First-principles data

According to HSE, germanium at the silicon position paired with sulfur at the oxygen position in α-quartz silica (space group P3221) (in its lowest form at each charge) (remark: not checked against measurements) has a hydrostatic strain-induced shift in formation energy for charge state q = 0 at ΔV/V = -1.5% of 73 meV, a hydrostatic strain-induced shift in formation energy for charge state q = 0 at ΔV/V = +1.5% of -67 meV, a formation enthalpy change of the defect in charge state 0 with -2% equibiaxial strain in the (001) plane of 193 meV, a formation enthalpy change of the defect in charge state 0 with +2% equibiaxial strain in the (001) plane of -170 meV, a change in defect formation energy at -1% strain under uniaxial stress along [100] for charge state 0, most favorable orientation of 31 meV and a change in defect formation energy at +1% strain under uniaxial stress along [100] for charge state 0, most favorable orientation of -68 meV.

According to r²SCAN ΔSCF on r²SCAN+rVV10 geometries, a Si atom (in CH3Cl2Si; bonded to C and 2 Cl, and to O of the surface) of reacted SiMeCl3 (split into CH3Cl2Si (on Hf and O) and Cl (on Hf)) on surface-hydroxylated m-HfO2(-111) (2.3 OH_t and 2.3 OH_br per nm²) (coverage 0.76 per nm²) (remark: not checked against measurements; other products may be lower) has a core-level Si 2p3/2 binding-energy shift (relative to Si bonded to C and 3 Cl in gaseous SiMeCl3) of -1.63 eV, an initial-state part of the Si 2p3/2 shift (relative to Si bonded to C and 3 Cl in gaseous SiMeCl3) of -0.63 eV and a final-state (screening) part of the Si 2p3/2 shift (relative to Si bonded to C and 3 Cl in gaseous SiMeCl3) of -1.00 eV.